Calculated properties

An O atom (neighbours Ga at 1.86 Å (which has 4 O), In at 2.20 Å (6 O), In at 2.22 Å (5 O), In at 2.29 Å (5 O)) in low-density a-InGaZnO4 (ρ = 5.53 g/cm³) (no defects, quench #1) was studied in r2SCAN meta-GGA (remark: not checked against measurements; a learned potential made the glass), where its initial-state O 1s binding-energy shift (relative to its element's mean in the defect-free film) equals 0.32 eV.
Within rev-vdW-DF2, C2H4 adsorbed on Si-terminated MnP-type RhSi(011) (axes b < a < c) (remark: this method missed its lab check on binding energies) is found to have a harmonic free energy of adsorption at 10 Pa (200 °C) of 0.23 eV, a harmonic free energy of adsorption at 10 Pa (300 °C) of 0.49 eV and a harmonic free energy of adsorption at 10 Pa (400 °C) of 0.74 eV.
[Pb(NH3)4(H2O)]²⁺ + NH3 ⇌ [Pb(NH3)5]²⁺ + H2O in water was studied in ωB97M-V/SMD//B3LYP-D4 with no outer waters (remark: this method missed its lab check; the method's mean absolute error on like measurements is 8.1 log units), where its log10 of the binding constant at 25 °C equals -0.2 and its standard Gibbs energy of reaction at 25 °C equals 1.2 kJ/mol.
Within r²SCAN+rVV10, a free-standing (101) film of 5 cation layers cut from tetragonal (P42/nmc) Hf0.5Zr0.5O2 (indexed on a 3.6 × 3.6 × 5.2 Å cell, Hf and Zr in alternate planes, with 2 × (O replaced by 2 F) on each face per 45 Å² cell) (remark: not checked against measurements) is found to have a mean cation Bader charge in cation layer 1 (counted from the face with the higher vacuum level) of 2.69 e, a mean cation Bader charge in cation layer 2 (counted from the face with the higher vacuum level) of 2.68 e, a mean cation Bader charge in cation layer 3 (counted from the face with the higher vacuum level) of 2.68 e, a mean cation Bader charge in cation layer 4 (counted from the face with the higher vacuum level) of 2.68 e and a mean cation Bader charge in cation layer 5 (counted from the face with the higher vacuum level) of 2.69 e.
Within r²SCAN+rVV10, the GaAs(110)-supported Ag_5 cluster (bare support) (unreacted adsorbed state) (remark: this method missed its lab check; the flat form isn't level) is found to have an energy of the heaped or upright form less the flat-lying form of 0.39 eV.
A Br atom (bonded to Hf; accepting 2 H bonds from O; one of 4 alike) of intact adsorbed HfBr4 on hydroxyl-terminated α-Al2O3(0001) at a bridging OH coverage of 15.3 nm⁻² (adsorbate coverage of 0.73 per nm²) was studied in r²SCAN ΔSCF on r²SCAN+rVV10 geometries (remark: not checked against measurements), where its core-level Br 3d5/2 binding-energy shift (relative to Br bonded to Hf in gaseous HfBr4) equals -3.79 eV, its initial-state part of the Br 3d5/2 shift (relative to Br bonded to Hf in gaseous HfBr4) equals -2.87 eV and its final-state (screening) part of the Br 3d5/2 shift (relative to Br bonded to Hf in gaseous HfBr4) equals -0.92 eV.
Within PBEsol on rescaled r²SCAN geometries, H at a vacancy trap on the Zr sublattice of zirconium carbide in Fm-3m (5 Zr neighboring H, with off-lattice displacement of host C) (remark: not checked against measurements; the lone vacancy reconstructs, with host C displaced off the lattice sites) is found to have a binding energy of interstitial H to the vacancy (positive if they attract, without zero-point energy) of 1.65 eV and a binding energy of interstitial H to the vacancy (positive if they attract, with zero-point energy from r2SCAN) of 1.80 eV.
the reaction of H3O⁺(aq) with the SiCN model cluster Si(OH)3-NHSi(CH3)3 that hydrolyzes the Si–N bond (3 additional explicit H₂O, etchant at 1 mol L⁻¹, alternative pathway (associative) rather than the lowest found) was studied in ωB97M-V/SMD//B3LYP-D4 (remark: this method missed its lab check; the vibrations don't confirm a saddle; ωB97M-V's Si-N barriers are far below those from measured etch rates), where its Gibbs energy barrier at 25 °C (largest rise from the reactants or any minimum reached first) equals 40.5 kJ/mol.
Within r²SCAN-D4//ωB97X-D3(BJ), gaseous Nb(SH)5 (name: pentakis(sulfanyl)niobium) (remark: not checked against measurements) is found to have a vertical ionization energy of 8.73 eV, an adiabatic ionization energy (the cation is rearranged) of 8.39 eV, a vertical electron affinity of 2.00 eV, an adiabatic electron affinity of 2.82 eV and an anion vertical detachment energy of 3.16 eV.
The band of the Ge-H stretch of GeH bonded to three Si (one mode per cell) at the reacting site after the step Si-H* + MoO2Cl2 → Si-MoO2Cl* + HCl on Si0.5Ge0.5(100)-(2×1) at 1 ML H coverage (one H on each dimer atom) (in-plane cell area of 1.2 nm²) was studied in DFT (PBEsol) (remark: not checked against measurements; one random arrangement of the alloy; the product may have lower forms; rough, from few k-points), where its infrared intensity (per cell, summed over both in-plane directions) equals 18 km/mol.
Ru substituting for Al at the Σ3 (111)[1-10] symmetric tilt grain boundary in CsCl-type NiAl (most stable site, one solute atom per 0.57 nm²) was studied in r2SCAN meta-GGA, where its shortest Ru-Ni distance from the solute equals 2.62 Å, its shortest Ru-Al distance from the solute equals 2.86 Å, its Bader charge of the Ru solute equals -0.51 e, its Hirshfeld magnetic moment of the Ru solute equals 0.00 μB and its Voronoi volume of the Ru solute equals 13.6 Å³.
A freestanding 0.69-nm-thick (100)-oriented thin film of zirconium nitride in Fm-3m (3 monolayers) was studied in PBEsol on rescaled r²SCAN geometries (remark: not checked against measurements), where its excess energy over the bulk crystal (0 K) equals 0.343 eV/atom and its excess energy per nominal surface area (0 K) equals 1.59 J/m².
the Σ29 (730)[001] symmetric tilt grain boundary in bcc Ta was studied in r2SCAN meta-GGA (remark: not checked against measurements), where its work of separation to the crystal's plain, relaxed faces equals 3.85 J/m² and its work of cleaving the perfect crystal on the boundary's planes equals 5.48 J/m².
S on the Cu sublattice at the metastable structure of the Σ5 (310)[001] symmetric tilt boundary in θ-CuAl2 (area per solute atom of 0.91 nm²) was studied in RPBE (remark: not checked against measurements), where its Rice-Wang change in the work of separation per solute atom (negative if embrittling) (solute at its most stable site on either fracture surface) equals -0.81 eV.
Cr substituting for Ga at an a-type threading edge dislocation (TED) in gallium nitride in P63mc (Burgers vector 1/3⟨11-20⟩, line along [0001], glide plane (1-100), core structure: 5/7 ring, one defect per 10.4 Å of line) was studied in r2SCAN meta-GGA (remark: this method missed its lab check in Si), where its binding energy to the dislocation (positive if they attract, Fermi level 1.14 eV above the valence band) equals 0.81 eV and its binding energy to the dislocation (positive if they attract, Fermi level 1.99 eV above the valence band) equals 1.49 eV.
Within r²SCAN+rVV10, the reaction Si-O + H2O → Si-OH + H-O of one molecule with one Si-O bond in porous organosilicate glass (SiCOH) with a CH3:Si ratio of 2:3 (Si27C18O45H54 model) (one bond chosen as representative, 1.63 Å long, coordination 3 O + 1 C at the attacked Si and 2 Si at the leaving O, angle at that O 134°) (remark: not checked against measurements; the glass is a bond-switching model) is found to have an energy of the molecule beside the bond before it reacts (relative to the free gas and the empty glass) of -0.40 eV.